First-principles data

Within PBEsol on HSE06 geometries, cobalt substituting for tin in tetragonal rutile tin(IV) oxide (charge -1, spin 2, about D2h symmetry, nucleus: Sn with 6 O at 2.03 to 2.09 Å, 3.68 Å from the atom with the most spin, mean of 4 alike) (remark: the isotropic part lacks core polarization) is found to have a ¹¹⁹Sn isotropic hyperfine parameter of -11.8 MHz and an A_dip(¹¹⁹Sn) (A∥ = A_iso + 2A_dip) of -1.20 MHz.